Calculated properties

crystal & space group & case & functional & remark & result & experiment \\
\hline
gamma-Ni & - & collinear AFM, moments changing sign from one (111) plane to the next & PBEsol & - & largest spin moment on one atom 0.190 μB; energy relative to the ferromagnetic start 47.86 meV per Ni atom & Ni (fcc, Fm-3m): ordered moment = 0.6 μB (for Ni, 0 K, neutron diffraction) \\
tetragonal Sr3ZrOsO7 & I4mm & - & PBEsol & doubtful & largest spin moment on one atom 0.108 μB & - \\